At the GGA-PBEsol level, SnZnTe2 (R-3m) (at 2 GPa) shows a computed band gap E_g of 0.00 eV.
According to LDA, B2 AlPd has a N(E) within ~0.2 eV of E_F of 0.309 states/eV per atom, a mean Fermi speed of 10.58 10⁵ m/s, a Voigt–Reuss–Hill shear modulus of 57.17 GPa, a Young's modulus (Voigt–Reuss–Hill average) of 155.4 GPa, an elastic stiffness coefficient c11 of 221.0 GPa and an elastic stiffness coefficient c12 of 165.6 GPa.